{"compound": "orthorhombic Ta3W3Mo2", "space_group": "Immm", "method": "r²SCAN", "formation enthalpy [eV atom⁻¹]": -0.12}